{"compound": "MoS₈Ti₂W", "space_group": "Pmm2", "method": "r²SCAN+SOC", "density of states within about 0.4 eV of the Fermi energy [states/eV per atom]": 0.496}
{"compound": "AsIn₆P₅", "space_group": "Pmm2", "system": "neutral V_P (site 1 of 3), 24 atoms/cell", "method": "HSE06", "theoretical largest gap near EF [eV]": 0.371, "theoretical E_LUMO − E_HOMO [eV]": 0.000}
{"compound": "Ni₈W (001)", "space_group": "I4/mmm", "system": "thickness t = 7.1 Å", "method": "MVS", "density of states within about 0.2 eV of the Fermi energy [states/eV per atom]": 1.467}
{"compound": "AsYZr (100)", "space_group": "P4/nmm", "system": "thickness t = 6.1 Å", "method": "MS0", "remark": "doubtful: it includes the strain energy of another functional's geometry", "surface energy γ [J/m²]": 1.43}
{"compound": "Hf3Au2Al", "space_group": "Fd-3m", "method": "HSE06", "theoretical E_LUMO − E_HOMO [eV]": 0.000}
{"compound": "AgBa₂ (101̄0)", "space_group": "P3̄m1", "system": "thickness t = 8.2 Å", "method": "r²SCAN+SOC", "work function [eV]": 2.26}
{"compound": "rhombohedral GeO₄Zn₂", "system": "Ga_Ge, substitution level 1/6", "method": "r²SCAN+D3(BJ)-ATM", "net μ_spin per cell [μ_B]": 1, "maximum local spin moment [μ_B]": 0.271}
{"compound": "rhombohedral KNbO₃", "space_group": "R3m", "system": "Mn_Nb, substitution level 1/7", "method": "WC", "theoretical largest gap near EF [eV]": 1.294, "theoretical E_LUMO − E_HOMO [eV]": 0.000}
{"compound": "Sc₆SeSi₂Te₃", "space_group": "P1̄", "system": "neutral V_Te (site 1 of 2), 36 atoms/cell", "method": "r2SCAN", "density of states within about 0.4 eV of the Fermi energy [states/eV per atom]": 0.406}
{"compound": "InSbTe₄", "space_group": "C2/m", "method": "LDA", "volume per atom [Å³ per atom]": 29.9}
{"compound": "ordered CdSe₀.₆Te₀.₄ (010)", "space_group": "R3m", "system": "thickness t = 6.6 Å", "method": "SOGGA", "CBM depth below vacuum [eV]": 3.99}
{"compound": "BeZn2STe2", "space_group": "P63mc", "system": "(10-10) surface, 6.9 Å film", "method": "r2SCAN", "surface energy γ [J/m²]": 0.26}
{"compound": "AgAu₂Mg₂Sc₂Zn", "space_group": "P4̄m2", "system": "neutral Mg_Au (site 1 of 2), 32 atoms/cell", "method": "SOGGA11", "density of states within about 0.4 eV of the Fermi energy [states/eV per atom]": 0.512}
{"compound": "GaO", "space_group": "Immm", "method": "r2SCAN", "bulk elastic modulus [GPa]": 110}
{"compound": "B2 CoAl", "space_group": "Pm-3m", "method": "SG4", "density of states within about 0.4 eV of the Fermi energy [states/eV per atom]": 0.498}
{"compound": "Rh₅SiZr", "space_group": "P4/mmm", "system": "Pd_Rh (11-fold site), substitution level 1/20", "method": "r2SCAN", "density of states within about 0.4 eV of the Fermi energy [states/eV per atom]": 0.779}